Computed values

[PBEsol ΔSCF on r2SCAN+rVV10 geometries] hydroxylated (-111) surface of monoclinic HfO2 with 2.3 terminal and 2.3 bridging OH groups per nm², surface O atom (bonded to Hf, and to Ti of the adsorbate; level with the adsorbate-free surface's top heavy atom) beside the adsorbed product of the step O-H* + O-Ti(OiPr)3* → (O)2Ti(OiPr)2* + iPrOH (earlier: Ti(OiPr)4 binds at O-H and loses OiPr as iPrOH), adsorbate coverage of 0.76 per nm² (remark: its lab check passed, but had no case like this; the product may have lower forms): core-level O 1s binding energy (from the vacuum level of the adsorbate-free surface, calibrated to one measured line) = 534.89 eV, core-level O 1s binding-energy shift (relative to the substrate's own line) = -0.46 eV
[LAK on r2SCAN geometries] indium zinc oxide (amorphous, 1 In per 1 Zn), O atom (bonded to 2 In and 2 Zn; 2.74 Å from the defect) at an O vacancy with one H 2.2 Å away (charge -1; as H on metal; the missing O was bonded to 2 In and 1 Zn; the metals nearest to the vacant site are In at 1.6 Å, In at 1.8 Å, Zn at 2.3 Å, In at 3.2 Å and In at 3.3 Å) (remark: such values missed their lab check; a learned potential made the glass; the structure isn't a minimum in HSE06; it may ionize in a larger cell; metals trap two of the electrons, and in HSE06 such forms are almost never as stable as charge +1): quadrupole coupling C_Q of ¹⁷O = 1.38 MHz
[r2SCAN on HSE06 geometries] HfSiO4 [I41/amd], F on O's site next to N on O's site, charge +1, spin 1/2, about Cs symmetry, nucleus: O with 1 Si at 1.63 Å and 2 Hf at 2.11 to 2.29 Å, 2.76 Å from the atom with the most spin, mean of 2 alike (remark: the sign means little, as η is near 1): quadrupole coupling eQVzz/h of ¹⁷O = -2.57 MHz
[RPBE] a Ga dangling bond (backed by two As and one O) near the interface of Al2O3 on cation-terminated In0.5Ga0.5As(001), 0.5 Å into the In0.5Ga0.5As from interface 1, the upper cation-terminated (001) face of In0.5Ga0.5As against Al2O3, total charge 0, reaction: Ga-H + HF → Ga-F + H2 (remark: one path at one site in one model; not checked against measurements): forward barrier = 0.47 eV, reverse barrier = 0.99 eV, reaction energy (final less initial state) = -0.52 eV
[HSE06] interstitial Cu near the interface of SiO2 on Si3N4, 0.5 Å into the amorphous SiO2 from interface 2, bonded to 2 N + 2 O at charge +2, bonded to 1 N + 1 O + 2 Si at charge -1 (remark: one site in one model; its depth differs with its charge): net spin moment (charge state +1) = 0.00 μB, length of the Cu atom's shortest bond, to O (charge state +1) = 1.965 Å, intrinsic atomic orbital (IAO) charge of the Cu atom (charge state +1) = 0.74 e
[LAK on r2SCAN geometries] amorphous In-Ga-Zn oxide (In:Ga:Zn = 5:1:6), O atom (bonded to 2 In and 2 Ga; 2.78 Å from the defect) at interstitial H (charge -1; as H on metal; nearest metals Zn at 1.6 Å, In at 2.6 Å, Zn at 2.7 Å, Ga at 3.1 Å and Zn at 3.1 Å) (remark: such values missed their lab check; a learned potential made the glass; usually not the lowest form at this charge; includes a lasting rearrangement of the glass): quadrupole coupling C_Q of ¹⁷O = 3.30 MHz
[r2SCAN] In-Ga-Zn oxide (amorphous, 2:3:1 metal atomic ratio), O atom (bonded to 3 In; 3.69 Å from the defect) at an O vacancy (charge +2; the missing O was bonded to 2 In and 1 Ga; nearest metals In at 1.7 Å, Ga at 2.1 Å, In at 2.5 Å, Ga at 2.8 Å and Zn at 3.0 Å) (remark: such values missed their lab check; a learned potential made the glass; includes a lasting rearrangement of the glass): quadrupole coupling C_Q of ¹⁷O = 5.54 MHz, field-gradient asymmetry η = 0.11
[HSE06] zirconium silicate [I41/amd], phosphorus–nitrogen complex (P_Si–N_O), lowest-energy configuration for each charge state (remark: not checked against measurements): lowest principal value of the elastic dipole (positive if it expands the crystal) (charge -2, Fermi level at the valence band top) = 8.8 eV, middle principal value of the elastic dipole (positive if it expands the crystal) (charge -2, Fermi level at the valence band top) = 10.0 eV, highest principal value of the elastic dipole (positive if it expands the crystal) (charge -2, Fermi level at the valence band top) = 22.4 eV
[PBEsol on r2SCAN geometries] Ru1 Ti1 [Pm-3m], vacancy-assisted gallium migration, replacing ruthenium, with a ruthenium-site vacancy as its partner (remark: not checked against measurements; an upper bound; activation energies built on it missed their lab check): migration barrier (in all three dimensions) = 4.11 eV, top of the highest hop in which the guest moves (above the lowest guest-vacancy pair) = 3.34 eV
[r2SCAN+rVV10] α-cristobalite SiO2(101) slab with 4.9 single Si–OH groups per square nanometer of surface, reaction O-SiCl3* + N2H4 → O-SiCl2(NHNH2)* + HCl (co-reactant's ligand exchange; following O-H* + SiCl4 → O-SiCl3* + HCl; the grafted Si is bonded to one O of the surface), computational cell spanning 1.63 nm^2: zero-point correction to the activation barrier (from the adsorbed state) = -0.21 eV, zero-point correction to the transition-state energy (relative to the separated reactants) = -0.12 eV, zero-point correction to the adsorption energy before reaction = 0.09 eV, zero-point correction to the reaction energy (from the separated reactants to the separated products) = -0.09 eV
[rev-vdW-DF2] adsorbed SiH3 on Si-terminated NiSi2(111) carrying 8.7 pre-adsorbed Cl per nm², periodic surface cell of 1.15 square nanometres (remark: this method missed its lab check on clean surfaces; the surface itself rearranges; the layer rearranges into a higher form than its reference, and a lower one may exist; an adsorbed state may be short-lived): formation energy (against SiH4(g) and H2(g)) = 0.54 eV, change in adsorption energy from the clean surface (positive if weaker) = 1.19 eV
[PBEsol] zinc telluride, interstitial oxygen atom (O_i), at the energy minimum of the migration path (remark: not checked against measurements): relaxation volume (charge -2, Fermi level at the valence band top) = 5.5 Å³, relaxation volume (charge -2, Fermi level at the conduction band bottom) = -24.7 Å³